Simulation summary

Compound; Case; Theory; Remark; Result
RuCl₂(CO)₃* → RuCl(CO)₃* + Cl* on Ru(0001) precovered with 15.7 Zn/nm²; surface cell area 1.02 nm²; RPBE//rev-vdW-DF2; it may split as it lands; energy barrier for the surface reaction from the adsorbed initial state 0.30 eV
transfer of one acetylacetonate ligand from adsorbed Ir(acac)3 to the Ir(100) surface to leave adsorbed Ir(acac)2; acac: acetylacetonate; optB88-vdW//rev-vdW-DF2; "the same calculation in rev-vdW-DF2 missed its lab check; DFT didn't follow the whole path"; "energy barrier for the surface reaction from the adsorbed initial state 1.65 eV; transition-state level on the energy profile, with the gas-phase reactant as zero -1.49 eV"
reaction Ta((CH3)3CN)(N(CH3)2)2(NH2)* → Ta((CH3)3CN)(N(CH3)2)2* + NH2* on N-terminated ε-TaN(10-11); -; RPBE//rev-vdW-DF2; the barrier may be far too high, as the path may not begin at the reactant's lowest pose; energy barrier for the surface reaction from the adsorbed initial state 1.12 eV
reaction Mo(CH2CHCH2)Cp(CO)2* → Mo(CH2CHCH)Cp(CO)2* + H* on Mo(110) precovered with 4.6 O per nm²; surface cell area 1.75 nm²; r2SCAN+rVV10//rev-vdW-DF2; the same calculation in rev-vdW-DF2 missed its lab check on clean surfaces' barriers; "energy barrier for the surface reaction from the adsorbed initial state 0.48 eV; ΔETS relative to the clean surface (gas-phase reference for both) -0.10 eV"
acac release from adsorbed SiIOC(CH₃)(CHC(CH₃)(O)) to give adsorbed acac and adsorbed SiI on Sc/Si-terminated ScSi(010) (axes c < a < b); acac: acetylacetonate; RPBE//rev-vdW-DF2; "close to its periodic image, so may depend on the cell's size; the path may rise further; the barrier may be far too high, as the path may not begin at the reactant's lowest pose; only an estimate, as no saddle converged; further bonds break past the saddle"; energy barrier for the surface reaction from the adsorbed initial state 0.91 eV
reaction Rh(MeCp)(chd)* → Rh(MeCp)* + chd* on Rh(111) precovered with 7.6 O per nm²; 1.57 nm² cell, chd: 1,3-cyclohexadiene; r2SCAN+rVV10//rev-vdW-DF2; "the same calculation in rev-vdW-DF2 missed its lab check on clean surfaces' barriers; includes a transfer of charge that depends on the cell, and is probably overstated; the layer has a lower arrangement that the search missed; the search may have missed a lower arrangement of the layer; DFT didn't follow the whole path; the slab's lower magnetic state isn't used"; energy barrier for the surface reaction from the adsorbed initial state 0.68 eV
HCN* dissociation to CH* + N* over N-precovered (12.1 nm⁻²), Si-terminated tetragonal WSi₂(112); surface cell area 1.24 nm²; optB88-vdW//rev-vdW-DF2; "the same calculation in rev-vdW-DF2 missed its lab check on clean surfaces' barriers; the surface itself rearranges; the layer rearranges into a lower form than its reference; the layer has a lower arrangement that the search missed; the barrier may be too high, as the path starts above the reactants' lowest state; the saddle has no imaginary mode on a rigid slab; counts from the reactant's rearranged layer; the top may be too high, as its layer is in a higher form than the reactant's; may include a further rebuilding of the surface; a lower path, on which other bonds change too, may exist; the barrier may be too low, as DFT didn't follow the whole path"; energy barrier for the surface reaction from the adsorbed initial state 1.80 eV
the reaction SiH2OCH(CH3)2* → SiHOCH(CH3)2* + H* on Si/Ti-terminated Ti5Si3(0001); -; rev-vdW-DF2; "this method missed its lab check; the program warned about an electronic state; the barrier may be too low, as DFT didn't follow the whole path"; energy barrier for the surface reaction from the adsorbed initial state 0.65 eV
splitting of chemisorbed SiBrI₂ into adsorbed SiI₂ and a bromine adatom on Si-terminated Mo₅Si₃(110); -; optB88-vdW//rev-vdW-DF2; "the same calculation in rev-vdW-DF2 missed its lab check; further bonds break past the saddle"; energy barrier for the surface reaction from the adsorbed initial state 0.12 eV
HfF₂(ads) → HfF(ads) + F(ads) on HfSi(210) (Si termination, b < c < a setting); -; rev-vdW-DF2; "this method missed its lab check; the barrier may be too low, as DFT didn't follow the whole path"; energy barrier for the surface reaction from the adsorbed initial state 1.61 eV
elementary step AlCl* → Al* + Cl* on the mixed Al/Rh-terminated RhAl(110) surface bearing 7.9 pre-adsorbed P per nm²; surface cell area 1.01 nm²; r2SCAN+rVV10//rev-vdW-DF2; "the same calculation in rev-vdW-DF2 missed its lab check on clean surfaces' barriers; the surface itself rearranges; the layer rearranges into a lower form than its reference; the layer has a lower arrangement that the search missed; the barrier may be too high, as the path starts above the reactants' lowest state; counts from the reactant's rearranged layer; the top may be too high, as its layer is in a higher form than the reactant's; the search may have missed a lower arrangement of the layer"; energy barrier for the surface reaction from the adsorbed initial state 2.33 eV
elementary step Al(CH₃CH(CH₂)CH₃)Cl₂* → Cl* + Al(CH₃CH(CH₂)CH₃)Cl* on the Al termination of NiAl(100); -; r2SCAN+rVV10//rev-vdW-DF2; the same calculation in rev-vdW-DF2 missed its lab check; "energy barrier for the surface reaction from the adsorbed initial state 0.29 eV; transition-state level on the energy profile, with the gas-phase reactant as zero -2.59 eV"
Al(N(CH₃)₂)Cl* → Al(N(CH₃)₂)* + Cl* on the Al-terminated D0_23-ZrAl₃(110) surface; -; r2SCAN+rVV10//rev-vdW-DF2; the same calculation in rev-vdW-DF2 missed its lab check; energy barrier for the surface reaction from the adsorbed initial state 0.69 eV
splitting of chemisorbed NiCl₂ into adsorbed NiCl and a chlorine adatom on Al-terminated Ni₂Al₃(10-11); -; RPBE//rev-vdW-DF2; it probably has a faster way to split; "energy barrier for the surface reaction from the adsorbed initial state 0.12 eV; transition-state level on the energy profile, with the gas-phase reactant as zero -4.44 eV"
reaction AlH(N(CH3)2)2* → Al(N(CH3)2)2* + H* on Al/Cu-terminated θ-CuAl2(101); -; r2SCAN+rVV10//rev-vdW-DF2; the same calculation in rev-vdW-DF2 missed its lab check; "energy barrier for the surface reaction from the adsorbed initial state 0.49 eV; transition-state level on the energy profile, with the gas-phase reactant as zero -2.21 eV"
reaction HCl* → Cl* + H* on Ru/Si-terminated CsCl-type RuSi(110) precovered with 3.1 Cl per nm²; surface cell area 0.97 nm²; optB88-vdW//rev-vdW-DF2; "the same calculation in rev-vdW-DF2 missed its lab check on clean surfaces' barriers; an adsorbed state may be short-lived"; energy barrier for the surface reaction from the adsorbed initial state 0.10 eV
the reaction CHCCHCHC* → CCHCHC* + CH* on Pt(111); -; optB88-vdW//rev-vdW-DF2; "the same calculation in rev-vdW-DF2 missed its lab check; the saddle has no imaginary mode on a rigid slab"; energy barrier for the surface reaction from the adsorbed initial state 1.39 eV
reaction TiCpCl3* → TiCpCl2* + Cl* on Al-terminated Al3Ti(110) precovered with 17.1 H per nm²; surface cell area 1.4 nm²; rev-vdW-DF2; "this method missed its lab check on clean surfaces' barriers; the layer rearranges into a higher form than its reference, and a lower one may exist; the search may have missed a lower arrangement of the layer"; energy barrier for the surface reaction from the adsorbed initial state 0.22 eV
Hf(HCl)(NH)Cl₃* dissociation into Hf(NH)Cl₃* and HCl* on the Hf/N-terminated HfN(100) surface; -; r2SCAN+rVV10//rev-vdW-DF2; "the same calculation in rev-vdW-DF2 missed its lab check; freeing the products takes more than this barrier; only an estimate, as no saddle converged; a reactant or product has no intact minimum"; energy barrier for the surface reaction from the adsorbed initial state 0.32 eV
decomposition of chemisorbed or physisorbed CH₂C(O)CHC(CH₂)O to surface-bound CH₂C(O)CHC(CH)O and H on Al/Ru-terminated RuAl(110); -; r2SCAN+rVV10//rev-vdW-DF2; "the same calculation in rev-vdW-DF2 missed its lab check; the slab's lower magnetic state isn't used"; energy barrier for the surface reaction from the adsorbed initial state 0.21 eV
Si(CH₃)₃(OC(CH₃)(CHC(CH₃)(O)))* → Si(CH₃)₂(OC(CH₃)(CHC(CH₃)(O)))* + CH₃* on the Co(0001) surface; -; rev-vdW-DF2; "this method missed its lab check; DFT didn't follow the whole path"; "energy barrier for the surface reaction from the adsorbed initial state 1.19 eV; transition-state level on the energy profile, with the gas-phase reactant as zero -0.74 eV"
SiH₃Cl* ⟶ SiH₂Cl* + H* on a 10.2 nm⁻² F-precovered, Si-terminated IrSi(011) surface (b < a < c); surface cell area 1.57 nm²; optB88-vdW//rev-vdW-DF2; "the same calculation in rev-vdW-DF2 missed its lab check on clean surfaces' barriers; the surface itself rearranges; the layer rearranges into a lower form than its reference; an adsorbed state may be short-lived; it may split as it lands; the layer has a lower arrangement that the search missed; the saddle has no imaginary mode on a rigid slab; counts from the reactant's rearranged layer; the top may be too high, as its layer is in a higher form than the reactant's; the search may have missed a lower arrangement of the layer; may include a further rebuilding of the surface; DFT didn't follow the whole path"; energy barrier for the surface reaction from the adsorbed initial state 0.51 eV
dissociation of adsorbed SiH₃N(CH₃)₂ into adsorbed SiH₂N(CH₃)₂ and H on the F-covered, Si-terminated TaSi₂(10-12) surface (15.7 F nm⁻²); surface cell area 1.53 nm²; optB88-vdW//rev-vdW-DF2; "the same calculation in rev-vdW-DF2 missed its lab check on clean surfaces' barriers; the surface itself rearranges; the layer rearranges into a lower form than its reference; it may split as it lands; the layer has a lower arrangement that the search missed; the barrier may be too high, as the path starts above the reactants' lowest state; counts from the reactant's rearranged layer; the top may be too high, as its layer is in a higher form than the reactant's; the search may have missed a lower arrangement of the layer; may include a further rebuilding of the surface"; energy barrier for the surface reaction from the adsorbed initial state 0.99 eV
NiSi(010) surface step SiCl₂F₂(ad) → SiCl₂F(ad) + F(ad) (Ni/Si-terminated, cell edges b < a < c); -; rev-vdW-DF2; "this method missed its lab check; the path may rise further; only an estimate, as no saddle converged"; "energy barrier for the surface reaction from the adsorbed initial state 0.82 eV; transition-state level on the energy profile, with the gas-phase reactant as zero 0.50 eV"
Zn(C₂H₅)₂F(a) → Zn(C₂H₅)₂(a) + F(a) on the W(110) facet; -; rev-vdW-DF2; "this method missed its lab check; an adsorbate has partly split; further bonds break past the saddle"; energy barrier for the surface reaction from the adsorbed initial state 0.05 eV
CCHCHCCHC* decomposition to CHCHCCHC* + C* on Mo/Si-terminated MoSi₂ (110) of the tetragonal polymorph; -; r2SCAN+rVV10//rev-vdW-DF2; "the same calculation in rev-vdW-DF2 missed its lab check; the barrier may be too low, as DFT didn't follow the whole path"; energy barrier for the surface reaction from the adsorbed initial state 1.66 eV
the reaction SiH3Cl* → SiH3* + Cl* on Si-terminated CoSi2(111) precovered with 1.8 PF3 per nm²; 1.12 nm² cell; r2SCAN+rVV10//rev-vdW-DF2; the same calculation in rev-vdW-DF2 missed its lab check on clean surfaces' barriers; "energy barrier for the surface reaction from the adsorbed initial state 0.76 eV; reverse activation barrier from the separately adsorbed products 1.56 eV; transition-state level on the energy profile, with the gas-phase reactant as zero 0.41 eV; ΔETS relative to the clean surface (gas-phase reference for both) -0.09 eV"
reaction Ni(CH2CHCH2)(Cp)* → Ni(CH2CCH2)(Cp)* + H* on Si-terminated NiSi2(111) precovered with 5.2 H per nm²; surface cell area 1.15 nm²; rev-vdW-DF2; "this method missed its lab check on clean surfaces' barriers; the saddle is mainly another motion than the bond's breaking"; "energy barrier for the surface reaction from the adsorbed initial state 1.33 eV; transition-state level on the energy profile, with the gas-phase reactant as zero -0.22 eV"
Zr(CH₃O)(CH₃)* dissociation to Zr(CH₃)* and CH₃O* on the Si termination of ZrSi₂(021) (c < a < b setting); -; optB88-vdW//rev-vdW-DF2; "the same calculation in rev-vdW-DF2 missed its lab check; the barrier may be too low, as DFT didn't follow the whole path"; energy barrier for the surface reaction from the adsorbed initial state 0.93 eV
CH₃C(CH₂)(CH₃)N(ads) → CH₃C(CH₂)CH₃(ads) + N(ads) on Mo₃Si(110) (Si termination, Si precoverage 14.8 nm⁻²); surface cell area 1.35 nm²; r2SCAN+rVV10//rev-vdW-DF2; "the same calculation in rev-vdW-DF2 missed its lab check on clean surfaces' barriers; the surface itself rearranges; an adsorbed state may be short-lived; the layer has a lower arrangement that the search missed; the layer rearranges into a lower form than its reference; the barrier may be too low, as DFT didn't follow the whole path"; energy barrier for the surface reaction from the adsorbed initial state 0.78 eV
splitting of surface-bound SiHCl₃ into surface-bound SiCl₃ and H on the Co/Si-terminated (100) face of CoSi already carrying 8.5 adsorbed chlorine atoms per square nanometer; surface cell area 1.17 nm²; RPBE//rev-vdW-DF2; "the surface itself rearranges; the layer rearranges into a higher form than its reference, and a lower one may exist; the reactant is unbound in this method, so this means little"; energy barrier for the surface reaction from the adsorbed initial state 3.58 eV
reaction Ti(CH3CH(CH3)O)4* → Ti(CH3CH(CH3)O)3(CH3C(CH3)O)* + H* on Si-terminated C54-TiSi2(111) precovered with 7.7 Cl per nm²; surface cell area 1.82 nm²; RPBE//rev-vdW-DF2; "the surface itself rearranges; an adsorbed state may be short-lived; the layer rearranges into a higher form than its reference, and a lower one may exist; may include a further rebuilding of the surface; the reactant is unbound in this method, so this means little"; energy barrier for the surface reaction from the adsorbed initial state 3.01 eV